Eu4Pd8Cu4C in P4/mmm was studied in PBE+U, where its V/N equals 17.7 Å^3/atom.

Within PBEsol, HfCaO2F2 in R3m is found to have a V/N of 12.1 Å^3/atom.

Pb3WO5BrCl in Cmcm (-1% biaxial strain in the (010) plane) was studied in PET-OMat-S (machine-learned potential), where its V/N equals 19.8 Å^3/atom.

Within PBE, Sn2HfGeN4 in Cm (+2.25% uniaxial strain along [100], other dimensions held) is found to have a direction-averaged hole mass m_h (harmonic mean) of 0.629 mₑ, an E_strained − E_unstrained of 3.936 meV atom⁻¹ and a uniaxial stress (+ tensile, − compressive) of 3.661 GPa.

Within PBE+D3, AlIn4N5 in C2/m (under biaxial strain of +2% in the (001) plane, other dimensions fixed) is found to have a computed direct gap E_g,dir of 0.641 eV.

MnHf2Au2F14 in C2/m was studied in PBE+U, where its cell length a equals 9.217 Å, its length of lattice vector b equals 6.694 Å, its lattice constant c equals 9.689 Å and its β angle of the conventional unit cell equals 90.40 deg.

Ga4P3As in Amm2 (ε_[100] = +2.25%, uniaxial) was studied in PBEsol, where its E_strained − E_unstrained equals 4.121 meV atom⁻¹ and its uniaxial stress (+ tensile, − compressive) equals 2.801 GPa.

Within PBEsol, MgCdTi2O6 in R3 (-1.2% uniaxial strain along [1-100]) is found to have a computed direct gap E_g,dir of 3.251 eV.